[MACE-MPA-0 (machine-learned potential)] Ta2GeP (Pc) (remark: doubtful: the cell and its end members may not have kept one structure): energy of mixing from TaGe and TaP in the I41md structure = 43.52 meV/atom